[TaF₂(OH)₄]⁻ dissolved in water (oct., spin mult. 1) was studied in B3LYP-D4/C-PCM with no outer waters, where its length of the O–H bond to the most positive H atom equals 0.968 angstrom, its zero-point energy equals 141.9 kJ/mol and its CN(Ta) equals 6.
Within harmonic transition-state theory on optB88-vdW//rev-vdW-DF2, H₂(ads) → 2 H(ads) on acac-covered Rh(111) (2.5 ligands nm⁻²) (1.57 nm² cell, acac: acetylacetonate) (remark: the same calculation in rev-vdW-DF2 missed its lab check on clean surfaces' barriers) is found to have a log10 of the rate constant of the forward reaction in s⁻¹ at 200 °C of 12.9, a log10 of the rate constant of the forward reaction in s⁻¹ at 300 °C of 13.0, a log10 of the rate constant of the forward reaction in s⁻¹ at 400 °C of 13.1, a log10 of the reverse rate constant in s⁻¹ at 300 °C, per site at unit coverages of 12.5 and a decadic logarithm of the reactive sticking coefficient at 300 °C in the absence of blocking by the layer of -0.1.
An In atom (bonded to 6 O at 2.03 to 2.27 Å) in amorphous InGaZnO₄ generated with a cooling rate of 270 K/ps (melt-quench model no. 3, without defects) was studied in HSE06 on r2SCAN geometries (remark: such values missed their lab check, which had only other elements; a learned potential made the glass), where its ¹¹⁵In NMR quadrupolar coupling parameter C_Q equals 247 MHz.
Within PBEsol + Boltzmann transport, LaPd₂Si₂ [I4/mmm] (remark: the same calculation in r2SCAN missed its lab check) is found to have a phonon-limited electrical resistivity along a at 673 K of 62.0 μΩ cm, a phonon-limited electrical resistivity along c at 673 K of 27.0 μΩ cm and a ρph,avg at 673 K (average over directions) of 43.3 μΩ cm.
The reaction 2 N(surface) + 3/2 O2(g) → 3 O(surface) + N2(g) on rearranged form of bare β-Si3N4(0001), after replacing 2 N by 3 O at 5.3 places per nm² (surface area of 1.50 nm² per cell) was studied in RPBE//r2SCAN+rVV10 (remark: not checked against measurements; a rebuilt layer, which a real surface needn't reach; its edge-sharing tetrahedra may be unusually reactive; the slab may be too thin), where its coverage-averaged reaction energy, 0 → this coverage equals -9.98 eV.
A loss peak (mostly the symmetric C-H stretch of CH3 bonded to N) in the infrared difference spectrum (after less before, reacting groups only, field normal to the surface, 20 cm-1 line width) of the step O-Hf(C5H5)(NMe2)2* → O-HfH(C5H5)(NMe2)* + MeN=CH2 (earlier: HfCp(NMe2)3 binds at O-H and loses NMe2 as HNMe2) on α-cristobalite SiO2(101) with 4.9 single silanols per nm² (1.6 nm² cell) was studied in r2SCAN+rVV10 (remark: not checked against measurements; the product may have lower forms), where its IIR lost per cell (one line of equal height) equals 21 km/mol.
Within ωB97M-V/C-PCM//B3LYP-D4, Si–N bond cleavage in SiH₂(NH₂)-NHSiH₃ (H-rich nitride or polysilazane model cluster) via acidic hydrolysis with aqueous H₃O⁺ (extra explicit waters: 3, etchant: 1 M, mechanism: associative) (remark: this method missed its lab check; probably overstates the barrier, as another protonated group would leave first; rough, as its top isn't a saddle; ωB97M-V's Si-N barriers are far below those from measured etch rates) is found to have an effective activation Gibbs energy at 25 °C (maximum rise above the lowest preceding minimum, reactants included) of 25.5 kJ/mol and a per-bond log10 TST rate (rate in s⁻¹) for 1 M etchant at T = 25 °C of 8.3.
A Ga atom (bonded to 4 O; 2.77 Å from the defect) at an O vacancy holding two H (charge 0; as two H on metals; the missing O was bonded to 2 In and 1 Ga; nearest metals In at 1.8 Å, Ga at 2.1 Å, In at 2.4 Å, Ga at 3.1 Å and Zn at 3.4 Å) in amorphous phase of In-Ga-Zn-O with 3:1:2 cation stoichiometry was studied in r2SCAN (remark: such values missed their lab check; a learned potential made the glass; includes a lasting rearrangement of the glass), where its quadrupole interaction constant C_Q of the ⁷¹Ga nucleus equals 18.9 MHz and its asymmetry parameter η of the electric field gradient tensor equals 0.80.
Within DD-RSH-CAM, the Ni_Y defect in YAl₃N₄ [Cm] (atomically ordered alloy) (remark: this method missed its lab check on levels) is found to have a luminescence band width at 300 K for capture of an electron by the defect with charge 0 of 0.64 eV.
Within r2SCAN+rVV10, a shorted capacitor of polar (Pca21) ZrO2 (001) between Re(0001) electrodes (8 cation planes thick, hcp Re strained to fit the film, abrupt single-domain model, polarization counted from cubic fluorite, at the interface that the polarization points toward) (remark: not checked against measurements; the electrode is strained by up to 6.0%) is found to have a d_int (last cation plane of the film to first plane of the electrode) of 2.56 angstrom, an intralayer buckling of the electrode's 1st layer of 0.08 angstrom, an areal Bader charge density of the nearer half of the electrode of -1.05 e/nm², an avg. Bader charge, outermost film O of -1.24 e and a maximum O–cation rumpling at the film's termination (positive for O outward) of 0.39 angstrom.
a free-standing (011) film of 12 cation layers cut from non-polar orthorhombic (Pbcn) ZrO2 (indexed on a 5.0 × 5.6 × 5.2 Å cell, bare) was studied in LDA on r2SCAN+rVV10 geometries (remark: not checked against measurements; the Pbcn crystal isn't quite a minimum; the film left that phase as it relaxed, and what it became depends on the search), where its slab energy in excess of the bulk crystal divided by the total area of both surfaces equals 1.224 J m-2, its relative energy ΔE referenced to monoclinic P21/c bulk equals 442.7 meV per cation and its size of the vacuum-level shift from one face to the other equals 0.01 eV.
Within HSE06, V_O near the m-HfO₂(001)/a-SiO₂ interface (3.4 Å into monoclinic HfO₂ from interface 1, site bonded to 3 Hf) (remark: one site in one model) is found to have a net magnetic moment (spin only) in charge state -1 of 1 μ_B, a shortest Hf-Hf distance across the vacancy in charge state -1 of 3.27 angstrom and a Hirshfeld spin population of the most spin-polarized atom, Hf, charge state -1 of 0.30 μ_B.